Simulation summary

crystal, space group, theory, formation energy per atom [eV/atom]
Cu2ZnSiS3Te, Cm, PET-OMat-S (machine-learned potential), -0.43